* Mg8NiAu2 in C2/m: DFT (r2SCAN) width of the hyperbolic frequency range 0.00 eV, avg. Im ε$_{inter}$ for λ from 800 to 2500 nm 36
* CaRhSb$_2$ in R3m: r2SCAN+rVV10 N(E$_F$) including spin-orbit coupling 0.35 per eV per atom
* CaIn$_2$S$_4$ in Imma: DFT (r2SCAN) bandgap pressure coefficient α$_P$ 57.3 meV/GPa, calculated hydrostatic deformation potential of the gap (dE_g/dlnV) -3.87 eV, calculated direct band gap deformation potential ∂E$_g$,dir/∂ln V -3.87 eV, bulk modulus under hydrostatic loading 67.5 GPa
* double perovskite Cs2AgAsCl6 in Fm-3m: hybrid DFT (HSE06) calculated direct gap E$_g$^dir 3.23 eV, calculated band gap with SOC 2.05 eV
* FePdF$_6$ in R$\bar{3}$: r2SCAN+U average volume per atom 12.6 Å3/atom
* YFePt$_6$ in P4/mmm: DFT (r2SCAN) calculated VBM–CBM gap 0.00 eV
* Bi$_2$Te$_2$S in P2$_1$/m: r2SCAN+rVV10 G-modulus 12.1 GPa, Young modulus 32.4 GPa, lateral contraction ratio ν 0.35, density 7.23 g/cm3, bulk modulus under hydrostatic loading 33.7 GPa, universal anisotropy index A^U 3.4; vs measured: Bi2Te2S (tetradymite, R-3m): density = 7.332 g/cm³ (natural mineral)
* C16H11F3O in P-1: r2SCAN+SOC valence-band spin splitting Δ$_v$ 0.00 meV, k-linear spin-splitting coefficient of the valence band 0.00 eV Å, energy separation of the spin-split conduction bands 0.00 meV, coefficient α of the linear-in-k spin splitting in the conduction band 0.00 eV Å
* Ni5CuZn3 in P-62m: DFT (r2SCAN) shortest Ni–Ni bond length 2.38 Å, shortest Ni–Cu distance 2.46 Å, shortest Cu–Zn distance 2.49 Å
* C11H10Cl2N2NiO in P-1: r2SCAN+rVV10 shortest H–C distance 1.08 Å, shortest N–C distance 1.28 Å, shortest C–C bond length 1.36 Å, shortest C–O distance 1.36 Å, shortest N–Ni distance 2.02 Å, shortest Ni–Cl distance 2.28 Å
* SmMn$_6$Sn$_6$ in P6/mmm: DFT (r2SCAN) ρλ product along the least favorable axis 28.3 ×10⁻¹⁶ Ω m², transport spin polarisation 34 %
* Hf2Rh5P in Pbam: DFT (r2SCAN) average volume per atom 14.8 Å3/atom